According to r²SCAN+rVV10, the reaction PH2* + H* → PH* + H2(g) (elimination from an adsorbed fragment; the group's H leaves with the other site's H) at the two atoms of one dimer (Ge-PH2 and Ge-H) on otherwise H-covered Ge(001)-2×1 (2.56 nm² cell) (remark: not checked against measurements; the path's product lies well above the lowest) has a reverse barrier (from the adsorbed products) of 0.05 eV.